At the HSE06-D3(BJ)//r2SCAN+rVV10 with a ωB97M-V cluster correction level, the reaction N-SiH2(NHtBu)* + NH2 → N-SiH(NHtBu)* + NH3 (hydrogen abstraction by a radical; following N-H* + SiH2(NHtBu)2 → N-SiH2(NHtBu)* + tBuNH2; the grafted Si is bonded to one NH of the surface) on β-phase Si₃N₄(0001) at coverages of 6.0 NH₂ nm⁻² and 6.0 NH nm⁻² (lateral cell size 1.50 nm²) (remark: not checked against measurements) shows a final-state energy with the by-product desorbed, referenced to the isolated reactants of -0.73 eV, an energy of the adsorbed products relative to the separated reactants, prior to desorption of -0.99 eV and an energy change on desorption of the product molecule (adsorbed → gas) of 0.26 eV.
At the r2SCAN+rVV10 level, the reaction AlMe2(OiPr) → AlMe(OiPr)* + Me* (dissociative adsorption) on Pt(111) clean surface (lateral cell area of 1.07 nm²) (remark: not checked against measurements; its electronic state is in doubt) shows an energy change on going from the separated reactants to the product of -3.25 eV.
According to optB88-vdW//rev-vdW-DF2, CO₂(a) → CO(a) + O(a) on the Al-terminated (101̄1) face of Ni₂Al₃ (remark: not checked against measurements) has a reaction energy with each species adsorbed separately of -1.02 eV.
At the r2SCAN+rVV10//rev-vdW-DF2 level, the reaction SiH₂I₂* → SiH₂I* + I* on Ru/Si-terminated CsCl-type RuSi(110) precovered with 14.4 Si per nm² (lateral cell area: 0.97 nm²) (remark: not checked against measurements; the surface itself rearranges) shows a reaction energy with each species adsorbed separately of -0.60 eV.
At the r2SCAN+rVV10//rev-vdW-DF2 level, the transfer of SiI₂ from adsorbed cyclo[CH(SiI₂)CHCHCHCH] to the Si-terminated HfSi(210) surface (axes b < c < a) to leave adsorbed cyclopentadienyl (remark: not checked against measurements) shows a reaction energy with each species adsorbed separately of -0.41 eV.
At the HSE06-D3(BJ)//r2SCAN+rVV10 level, the reaction SiH2* → SiH* + H* (decomposition of an adsorbed fragment; the group's H moves to a surface Si atom that is two bonds from its site) bridging the two atoms of one dimer (Si and Si) on otherwise clean Si₀.₅Ge₀.₅(001)(2×1) of an unrelaxed epilayer lattice-locked to silicon, −2.0% biaxial strain (lateral cell area of 2.36 nm²) (remark: not checked against measurements; one random arrangement of the alloy; the path was followed in a higher electronic state) shows a Δ_rE of 0.17 eV.
According to r2SCAN+rVV10, the reaction Cl* + H* → HCl(g) (recombinative desorption) at two bonded surface atoms (Ga-Cl and N-H) on otherwise bare GaN(112̄0) (lateral cell area of 1.14 nm²) (remark: not checked against measurements; other bonds change too) has a reaction energy ΔE_r to the isolated products of 2.43 eV, a reaction energy, final state = products on the surface before desorption of 1.96 eV and an energy needed to release the adsorbed product into the gas phase of 0.46 eV.
According to rev-vdW-DF2 on r2SCAN+rVV10 geometries, the reaction Ti-O + HF → Ti-F + H-O of one molecule with one Ti-O bond in glassy SrTiO₃ (at a single typical bond 1.78 Å long, where the attacked titanium has 4 Ti–O bonds and the leaving oxygen has 1 O–Ti and 3 O–Sr bonds, the reacting one at 99°, 108° and 133° to the others) (remark: the same calculation in r2SCAN+rVV10 missed its lab check on reaction energies; a learned potential made the glass; other bonds change too; the search is unsure in glasses with a metal; the molecule splits at another bond first; the attacked bond doesn't fully break) has an E(product) − E(empty glass) − E(free molecule) of -1.17 eV.
At the optB88-vdW//rev-vdW-DF2 level, the reaction Rh(cod)* + O* → Rh(cyclo[CCH2CH2CHCHCH2CH2CH])* + OH* on Rh(100) (cod: 1,5-cyclooctadiene) (remark: this method puts whole depositions too far uphill) shows a reaction energy with each species adsorbed separately of -0.06 eV.
At the r2SCAN+rVV10//rev-vdW-DF2 level, the splitting of surface-bound COH into surface-bound CO and one hydrogen adatom on the molybdenum/silicon-terminated (110) face of tetragonal MoSi₂ (remark: not checked against measurements) shows a reaction energy with each species adsorbed separately of -0.69 eV.
According to rev-vdW-DF2, ring-opening reaction of cyclo[C(O)CCHCHCCCH₂CH₂]* to adsorbed CHCHCC(O)CH₂CH₂CC over Ir(100) (remark: not checked against measurements) has a reaction energy with each species adsorbed separately of -0.69 eV.
At the r2SCAN on r2SCAN+rVV10 geometries level, the reaction Al-O + H2 → Al-H + H-O of one molecule with one Al-O bond in glassy HfAl₂O₅ (one bond chosen as representative, 1.82 Å long, coordination 5 O at the attacked Al and 3 Al at the leaving O, angles to the bond at that O 98° and 132°) (remark: the same calculation in r2SCAN+rVV10 missed its lab check on reaction energies; a learned potential made the glass; other bonds change too; the search is unsure in glasses with a metal; the attacked bond doesn't fully break) shows an E(product) − E(empty glass) − E(free molecule) of 1.65 eV.
According to r2SCAN+rVV10//rev-vdW-DF2, the reaction Zr(N(CH3)2)4* + H* → Zr(N(CH3)2)3* + HN(CH3)2* on Al-terminated D023-ZrAl3(110) (remark: this method puts whole depositions too far uphill) has a reaction energy with each species adsorbed separately of -0.53 eV.
According to r2SCAN+rVV10//rev-vdW-DF2, the reaction N2H4* → NH2NH* + H* on Ru(0001) precovered with 1.9 chd per nm² (1.59 nm² cell, chd: 1,3-cyclohexadiene) (remark: not checked against measurements) has a reaction energy with each species adsorbed separately of -1.05 eV.
According to r2SCAN+rVV10, the etch step (*O)(*Si)(*SiCl)SiCl + Cl(g) → (*Si)(*SiCl)SiCl2 + *O• (Cl• breaking the Si-O back bond, from the Si side; O inserted in one of its back bonds) on chlorine-passivated Si(100)-2×1 surface with one chlorine atom on each dimer atom (1.18 nm² slab model) (remark: not checked against measurements; other bonds change too; without the halogen atom's spin-orbit coupling) has an E_rxn (product minus isolated reactants) of -0.95 eV.
According to rev-vdW-DF2 on r2SCAN+rVV10 geometries, the reaction Ge-Ge + HF → Ge-F + H-Ge of one molecule with one Ge-Ge bond in glassy GeSe (at a 2.5 Å bond chosen as representative, where the Ge under attack is bound to 2 Se and 2 Ge and the departing Ge to 2 Se and 2 Ge, the latter's back bonds at 92°, 99° and 144° to the bond) (remark: the same calculation in r2SCAN+rVV10 missed its lab check on reaction energies; a learned potential made the glass) has an E(product) − E(empty glass) − E(free molecule) of 0.50 eV.
According to RPBE//rev-vdW-DF2, the reaction MeCpH* → (MeCp)* + H* on Hf/N-terminated HfN(100) (MeCpH: 1-methylcyclopentadiene) (remark: not checked against measurements) has a reaction energy with each species adsorbed separately of -0.66 eV.
According to rev-vdW-DF2//r2SCAN+rVV10, the etch step (*Ge)(*GeH)GeI2 + I(g) → (*GeH)GeI3 + *Ge• (I• breaking the Ge-Ge back bond; once the site has reacted with 1 HI) on Ge(110) whose top-layer Ge atoms each carry one H (A = 1.36 nm² per surface cell) (remark: not checked against measurements; without the halogen atom's spin-orbit coupling) has an energy change from the separated reactants to the product of -2.07 eV.
According to HSE06-D3(BJ)//r2SCAN+rVV10, the reaction Cl* + H* → HCl(g) (recombinative desorption) at neighbouring atoms of two dimers in one row (Ge-Cl and Ge-H) on otherwise clean Ge(001)-2×1 in which one Ga atom replaces the first atom's dimer partner (lateral cell area of 2.56 nm²) (remark: not checked against measurements) has a reaction energy ΔE_r to the isolated products of 1.85 eV, a reaction energy, final state = products on the surface before desorption of 1.77 eV and an energy needed to release the adsorbed product into the gas phase of 0.07 eV.
At the optB88-vdW//rev-vdW-DF2 level, SiF₃CH₃* dissociating to CH₃* + SiF₃* on Si/Ti-terminated C54 TiSi₂(131) in the a < b < c axis convention (remark: not checked against measurements) shows a reaction energy with each species adsorbed separately of -0.26 eV.
According to rev-vdW-DF2, CH₃C* → CH₃* + C* on Al/Cu-terminated θ-CuAl₂(101) (remark: not checked against measurements; the surface itself rearranges) has a reaction energy with each species adsorbed separately of 0.03 eV.
At the optB88-vdW//rev-vdW-DF2 level, CH₂CN(a) → CHCN(a) + H(a) on the Al-terminated (100) face of NiAl (remark: not checked against measurements) shows a reaction energy with each species adsorbed separately of 0.25 eV.
At the HSE06-D3(BJ)//r2SCAN+rVV10 level, the etch step *AlF + *O + HF(g) + HF(g) → *AlF-F + *O-H + HF(g) (HF splitting its H-F bond over AlF and O, with a second HF as the proton's relay) on amorphous Al2O3 with 7.2 F per nm² (at a site with one Al that starts bonded to F at 1.78, O at 1.80, O at 1.88, O at 1.88 and O at 1.88 Å, 1.11 nm² cell) (remark: not checked against measurements; one patch of a glass that a learned potential made; one site of one small amorphous model; other bonds change too; the surface is metastable, as it has a lower form) shows an E(separated products) − E(separated reactants) at the best site found of -1.28 eV.
At the r2SCAN+rVV10//rev-vdW-DF2 level, H loss from SiH₃Cl* to give SiH₂Cl* and H* on the Si-terminated (111) facet of CoSi₂ already carrying 5.4 Co adatoms per nm² (lateral cell area: 1.12 nm²) (remark: not checked against measurements; may include the slab's own magnetism; an adsorbed state may be short-lived; it may split as it lands) shows a reaction energy with each species adsorbed separately of -0.55 eV.
According to optB88-vdW//rev-vdW-DF2, the reaction Al(CH3)3* → Al(CH3)2* + CH3* on Al-terminated RuAl(100) precovered with 22.3 Ru per nm² (1.07 nm² cell) (remark: this method puts whole depositions too far uphill; the program warned about an electronic state; an adsorbed state may be short-lived; it may split as it lands; the surface itself rearranges; the layer rearranges into a lower form than its reference; the layer has a lower arrangement that the search missed; the layer is metastable) has a reaction energy with each species adsorbed separately of -0.55 eV.
At the r2SCAN+rVV10 level, the ligand transfer F* + SiBr4 → Br* + SiFBr3, which hands Br to a top Mg atom (originally bonded to 5 F) on MgF₂ (110) surface (A = 1.58 nm² per surface cell) (remark: not checked against measurements; the ligand ends on another atom) shows a reaction energy from the most strongly bound state found to the separated products of 1.01 eV.
At the r2SCAN+rVV10 level, the reaction O-H* + O-TaCl4* → (O)2TaCl3* + HCl (later ligand exchange; following O-H* + TaCl5 → O-TaCl4* + HCl; the grafted Ta is bonded to one O and one OH of the surface) on InGaZnO₄ (amorphous, OH coverage 6.9 nm⁻²) (lateral cell size 1.16 nm²) (remark: not checked against measurements; one patch of a glass that a learned potential made) shows a reaction energy ΔE with the products at infinite separation of 0.95 eV, a reaction energy excluding product desorption of 0.72 eV and an energy change on desorption of the product molecule (adsorbed → gas) of 0.23 eV.
At the r2SCAN+rVV10 level, the reaction F* + SiF3* → SiF4 (ligand's removal by a reducing agent's fragment; following SiF4 → SiF3* + F*; the grafted Si is bonded to two Cu of the surface) on bare Cu(111) (0.88 nm² cell) (remark: not checked against measurements) shows a reaction energy ΔE_r to the isolated products of -0.48 eV and a reaction energy, final state = products on the surface before desorption of 0.17 eV.
According to ωB97M-V//r2SCAN+rVV10, the reaction NH2* → NH* + H* (decomposition of an adsorbed fragment; the group's H moves to a surface C atom that is bonded to its site) at the two atoms of one dimer (C-NH2 and bare C) on diamond(001)-2x1, H-covered except at the site (lateral cell area of 1.01 nm²) (remark: not checked against measurements) has a Δ_rE of -0.31 eV.
According to optB88-vdW//rev-vdW-DF2, the reaction CH2CCHCCH2* → CH2CCHCCH* + H* on Al/Cu-terminated η2-CuAl(001) (axes b < c < a) (remark: not checked against measurements) has a reaction energy with each species adsorbed separately of 0.45 eV.
According to rev-vdW-DF2//r2SCAN+rVV10, the etch step *Al + *NH + HCl(g) + H2O(g) → *Al-Cl + *NH-H + H2O(g) (HCl splitting its H-Cl bond over Al and NH, with H2O as the proton's relay) on AlN(10-10), with one OH on each top Al and one H on each top N (0.93 nm² cell) (remark: not checked against measurements; other bonds change too; the surface is metastable, as it has a lower form) has an E(separated products) − E(separated reactants) at the best site found of 1.16 eV.
At the PBE0-D3(BJ) on r2SCAN+rVV10 geometries level, the reaction Si-O + HBr → Si-Br + H-O of one molecule with one Si-O bond in glassy MgSiO₃ (on average for 3 bonds taken as representative) (remark: the same calculation in r2SCAN+rVV10 missed its lab check on reaction energies; a learned potential made the glass; the search is unsure in glasses with a metal; many such bonds gave no path; at some sites the attacked bond doesn't fully break; at some sites it includes a lasting rearrangement of the glass) shows an E(product) − E(empty glass) − E(free molecule) of 1.13 eV.